Formula; Case; Functional; Remark; Mean defect-induced chemical shift of the silicon 2p binding energy (initial state, 3 atoms, higher-valued of 2 environments at 3.9 Å from the defect centre) [eV]
SiO2 on Si(001) (model 2); "Si dangling bond (backed by three Si, a model of the Pb1 centre) (charge -1; 0.9 Å into the Si from the interface; nearest its centre are Si at 0.0 Å, Si at 2.4 Å and Si at 2.4 Å) in a stack"; PBEsol on HSE06 geometries; "atoms' shifts narrowly missed their lab check; one small model of the interface"; -0.33